First-principles data

Within PET-MAD-S 1.6 (machine-learned potential), GaB2As3 (110) in Cmc2_1 (16.1 Å thick) is found to have a specific surface energy of 0.9 J/m2.